{"compound": "ordered PbS₀.₄Te₀.₆", "space_group": "#12", "method": "LDA", "remark": "doubtful", "orientationally averaged effective hole mass (harmonic average) [m0]": 0.077}
{"compound": "Cs2Ge2O3", "space_group": "R-3m", "method": "GAM", "calculated E_gap [eV]": 0.78}
{"compound": "CuAuO₂", "space_group": "#166", "method": "rev-vdW-DF2", "calculated E_gap [eV]": 0.00}
{"compound": "ZrTa₃Ga₂", "space_group": "#42", "method": "HISS", "D(E) averaged from about 0.2 eV below to about 0.2 eV above E_F [states/eV per atom]": 0.396}
{"compound": "Al2PAs", "space_group": "P3m1", "method": "GFN1-xTB (tight binding)", "lowest Γ-point phonon frequency excluding acoustic modes (imaginary reported as negative) [cm-1]": 39.90}
{"compound": "PdCoIn2", "space_group": "Fm-3m", "method": "PBEsol", "remark": "without LO-TO splitting", "highest-frequency Γ mode without LO–TO splitting [cm-1]": 168}
{"compound": "IrRuPt₂O₈", "space_group": "#71", "method": "r2SCAN", "average distance between Ir and its 6 nearest neighbours [angstrom]": 1.979}
{"compound": "W2Ru3Ir3", "space_group": "P-6m2", "method": "MS2", "atomic volume [Å³/atom]": 13.9}